Computed values

| Formula | Space group | System | Theory | Result |
|---|---|---|---|---|
| Tl2MoO4 (thallium molybdate) | #227 | - | a learned potential, harmonic, on a structure that the potential relaxed and DFT didn't | lowest zone-center optical phonon frequency (MLIP, imaginary shown as negative) -5 cm-1; ω_max(Γ) (MLIP, no LO-TO splitting) 885 cm-1; lowest vibrational wavenumber among modes that double the unit cell (machine-learned force field, negative when imaginary) -9 cm-1; most negative phonon frequency (MLIP, 0 if no imaginary modes) -14 cm-1; MLIP maximum phonon frequency 886 cm-1 |
| TlInSe2 (thallium indium diselenide) | #10 | - | a learned potential, harmonic, on a structure that the potential relaxed and DFT didn't | lowest zone-center optical phonon frequency (MLIP, imaginary shown as negative) 20 cm-1; ω_max(Γ) (MLIP, no LO-TO splitting) 181 cm-1; lowest vibrational wavenumber among modes that double the unit cell (machine-learned force field, negative when imaginary) 13 cm-1; most negative phonon frequency (MLIP, 0 if no imaginary modes) 0 cm-1; MLIP maximum phonon frequency 204 cm-1; average phonon frequency from a machine-learning interatomic potential 100 cm-1 |
| IrLi4 | #141 | element: Li | a learned potential, harmonic, on a structure that the potential relaxed and DFT didn't | lowest zone-center optical phonon frequency (MLIP, imaginary shown as negative) -95 cm-1; ω_max(Γ) (MLIP, no LO-TO splitting) 478 cm-1; lowest vibrational wavenumber among modes that double the unit cell (machine-learned force field, negative when imaginary) -93 cm-1; most negative phonon frequency (MLIP, 0 if no imaginary modes) -95 cm-1; MLIP maximum phonon frequency 478 cm-1 |
| CuHg2KS3 | #9 | element: K | a learned potential, harmonic, on a structure that the potential relaxed and DFT didn't | lowest zone-center optical phonon frequency (MLIP, imaginary shown as negative) 29 cm-1; ω_max(Γ) (MLIP, no LO-TO splitting) 365 cm-1; lowest vibrational wavenumber among modes that double the unit cell (machine-learned force field, negative when imaginary) 24 cm-1; most negative phonon frequency (MLIP, 0 if no imaginary modes) 0 cm-1; MLIP maximum phonon frequency 372 cm-1; average phonon frequency from a machine-learning interatomic potential 153 cm-1 |
| Cu3I7Se2Sn4 | #156 | - | a learned potential, harmonic, on a structure that the potential relaxed and DFT didn't | lowest zone-center optical phonon frequency (MLIP, imaginary shown as negative) -13 cm-1; ω_max(Γ) (MLIP, no LO-TO splitting) 173 cm-1; lowest vibrational wavenumber among modes that double the unit cell (machine-learned force field, negative when imaginary) -13 cm-1; most negative phonon frequency (MLIP, 0 if no imaginary modes) -13 cm-1; MLIP maximum phonon frequency 185 cm-1 |
| W4SnB2 | I4/mcm | element: Sn | PET-MAD, harmonic, on a structure that the potential relaxed and DFT didn't | lowest zone-center optical phonon frequency (MLIP, imaginary shown as negative) 73 cm-1; ω_max(Γ) (MLIP, no LO-TO splitting) 634 cm-1; lowest vibrational wavenumber among modes that double the unit cell (machine-learned force field, negative when imaginary) 59 cm-1; most negative phonon frequency (MLIP, 0 if no imaginary modes) 0 cm-1; MLIP maximum phonon frequency 634 cm-1; average phonon frequency from a machine-learning interatomic potential 261 cm-1 |
| B3Ca4NaO9 | #5 | - | a learned potential, harmonic, on a structure that the potential relaxed and DFT didn't | lowest zone-center optical phonon frequency (MLIP, imaginary shown as negative) 48 cm-1; ω_max(Γ) (MLIP, no LO-TO splitting) 1343 cm-1; lowest vibrational wavenumber among modes that double the unit cell (machine-learned force field, negative when imaginary) -5 cm-1; most negative phonon frequency (MLIP, 0 if no imaginary modes) -21 cm-1; MLIP maximum phonon frequency 1450 cm-1 |
| AuBrCl2 | #12 | - | PET-MAD, harmonic (on a structure that the potential relaxed and DFT didn't) | lowest zone-center optical phonon frequency (MLIP, imaginary shown as negative) 39 cm-1; ω_max(Γ) (MLIP, no LO-TO splitting) 357 cm-1; lowest vibrational wavenumber among modes that double the unit cell (machine-learned force field, negative when imaginary) -15 cm-1; most negative phonon frequency (MLIP, 0 if no imaginary modes) -15 cm-1; MLIP maximum phonon frequency 364 cm-1 |